B2 IrAl (Pm-3m), -2.25% uniaxial strain along [001], other dimensions held by r²SCAN => mean nearest-neighbour distance 2.573 Å, shortest bond length from Ir to its first coordination sphere 2.573 Å, first-shell Ir bond distance (max.) 2.573 Å
orthorhombic Zr₂CO (Pmma, no. 51), on the lattice of Zr2CN by r²SCAN => mean nearest-neighbour distance 2.293 Å, avg. NN distance at the O site (6 neighbors) 2.355 Å